First-principles data

compound & system & theory & remark & result \\
\hline
amorphous MoO₃ with 4.1 × 10¹⁴ OH/cm² (model of Mo native oxide) & H2 adsorbed on a full inhibitor layer of butanethiol (bound by BuSH + OH* → C4H9S* + H2O; 4.1 per nm²), 1.46 nm² surface unit cell, gas-phase pressure of 10 Pa & transition-state theory on HSE06-D3(BJ)//r2SCAN+rVV10 & r2SCAN+rVV10 missed its lab check on layers' densities and losses; one patch of a glass that a learned potential made & lg θeq for molecular adsorption at 250 °C, with no reactions considered -7.8 \\
O-Mo(NMe2)3* on amorphous HfO₂ (6.7 OH nm⁻²) formed from Mo(NMe2)4 and O-H* by HNMe2 elimination & H2 adsorbed, supercell area of 1.19 nm² & rev-vdW-DF2//r2SCAN+rVV10 & not checked against measurements; one patch of a glass that a learned potential made; the precursor's own reaction is doubtful & molecular adsorption energy (negative if bound) -0.09 eV \\
clean TiN(100) surface & H2O adsorbed on a full inhibitor layer of butanal (bound by butanal → C4H7O* + ½ H2; 5.6 per nm²), supercell area of 1.78 nm² & optB88-vdW//r2SCAN+rVV10 & r2SCAN+rVV10 missed its lab check on layers' densities and losses; includes a rearrangement of the surface & molecular adsorption energy (negative if bound) -1.09 eV \\
Cu(111) (clean surface) & reaction [C2H3O2]* + CoCp(CO)2 → [C2H3O2]Co(C5H5)(CO)* + CO (CoCp(CO)2 = dicarbonyl(cyclopentadienyl)cobalt) at a full inhibitor layer of acetic acid (bound by AcOH → C2H3O2* + ½ H2; 6.7 per nm²), less one molecule per cell,, supercell area of 1.48 nm² & optB88-vdW//r2SCAN+rVV10 & not checked against measurements; its electronic state is in doubt & transition-state level, with the zero of energy at the separated reactants 1.02 eV; ETS − EIS, with the adsorbed state as initial state (IS) 1.80 eV \\